DFT results

mBEEF run on TiZr₂TaN₄ in Pmm2, orthorhombic finished: DOS near E_F (about ±0.2 eV) = 0.363 states/eV per atom
HSE06 hybrid DFT run on WGeSi in P-62m, hexagonal finished: DOS near E_F (about ±0.2 eV) = 0.441 states/eV per atom
HSE06 hybrid DFT run on Mn₂YSi₂ in I4/mmm, tetragonal, constrained to the ScMn₂Si₂ lattice finished: DOS near E_F (about ±0.2 eV) = 0.226 states/eV per atom, spin polarisation in the vicinity of the Fermi level = -24.61 %, largest local spin magnetic moment μ_spin = 3.964 μB; vs lab value: unstrained Mn2YSi2 (I4/mmm): ordered moment 2.4 μB (for Mn)
r2SCAN meta-GGA run on HfZr2C in Cmmm finished: DOS near E_F (about ±0.2 eV) = 0.547 states/eV per atom, ⟨v_F⟩ = 4.196 10⁵ m/s, ħω_p (directional average) = 4.024 eV, direction-averaged resistivity scaling figure of merit (ρ_0λ) = 14.73 10⁻¹⁶ Ω m²